{"formula": "CaMgC2N4 (010) surface", "sg": "C2/m, monoclinic", "case": "5.2 Å thin film", "xc": "DFT (PBEsol)", "surface energy [J/m2]": 0.67}
{"formula": "FeCo2 (0001) surface", "sg": "P-3m1, trigonal", "case": "18.2 Å thin film", "xc": "DFT (PBEsol)", "work function [eV]": 5.16}
{"formula": "RuIrCo3", "sg": "I4mm", "case": "(110) surface, 7.4 Å film", "xc": "DFT (PBE)", "density of states within about 0.2 eV of the Fermi level [states/eV per atom]": 1.396, "spin polarisation near the Fermi level [%]": -26.74, "largest spin moment on one atom [μB]": 1.786}
{"formula": "CoPd", "sg": "R-3m", "case": "(10-10) surface, 3.8 Å film", "xc": "DFT (PBE)", "remark": "doubtful: it includes the strain energy of another functional's geometry", "surface energy [J/m2]": 1.93}
{"formula": "FePtSi4", "sg": "R-3m", "case": "neutral Si vacancy (3-fold site), 24-atom cell, from the pure elements", "xc": "DFT (PBEsol)", "defect formation energy [eV]": 2.38}
{"formula": "BiAl3O6", "sg": "R3, rhombohedral", "case": "Ge_Bi, sublattice concentration 1/4", "xc": "DFT (PBE)", "lattice constant a [Å]": 5.106, "lattice constant c [Å]": 13.53, "mean distance from the doped site to its 6 nearest neighbours [Å]": 2.202, "change in volume per atom [%]": -1.712}
{"formula": "Ruddlesden–Popper LiLaTiO4 (100) surface", "case": "9.4 Å thin film", "xc": "DFT (PBE)", "ionization energy [eV]": 4.96}
{"formula": "Cd2Zn2S3Te", "sg": "Pm, monoclinic", "xc": "hybrid DFT (HSE06)", "calculated band gap [eV]": 1.74}
{"formula": "In3PAsSb (010) surface", "sg": "Imm2, orthorhombic", "case": "8.7 Å thin film", "xc": "DFT (PBEsol)", "ionization energy [eV]": 4.70}
{"formula": "InGaAl4N6", "sg": "Cm, monoclinic", "xc": "DFT (PBEsol)", "mean distance from Ga to its 4 nearest neighbours [Å]": 1.942, "mean distance from In to its 4 nearest neighbours [Å]": 2.107}
{"formula": "WMo2ReS8", "sg": "Pmm2, orthorhombic", "case": "V_Mo^{0} (site 1 of 2), 24-atom host supercell, chemical potentials taken from the elemental phases", "xc": "DFT-LDA", "remark": "doubtful: it includes the strain energy of another functional's geometry", "defect formation energy [eV]": 6.57}
{"formula": "Co3Ni3P4", "sg": "Pmm2", "xc": "DFT-LDA", "remark": "doubtful: it includes the strain energy of another functional's geometry", "energy of formation [eV/atom]": -0.61}
{"formula": "LiHg3", "case": "(0001) surface slab, approximately 7 Å thick, with Au on the outermost Hg sites", "xc": "DFT (r2SCAN)", "density of states within about 0.2 eV of the Fermi level [states/eV per atom]": 0.347}
{"formula": "Li2Sr", "sg": "Fd-3m", "xc": "DFT (r2SCAN)", "density of states within about 0.4 eV of the Fermi level [states/eV per atom]": 0.728}
{"formula": "TiMo", "sg": "Cmmm", "case": "(100) surface, 7.9 Å film", "xc": "DFT-LDA", "density of states within about 0.2 eV of the Fermi level [states/eV per atom]": 1.292}
{"formula": "ordered ZnS0.5Te0.5", "sg": "R3m, rhombohedral", "case": "In_Zn (next to 3 S and 1 Te), sublattice concentration 1/14", "xc": "DFT (PBEsol)", "calculated widest gap near the Fermi level [eV]": 0.751, "calculated gap between filled and empty levels [eV]": 0.000, "measured": "undoped ZnS0.5Te0.5 (alloy): band gap = 2.36 eV"}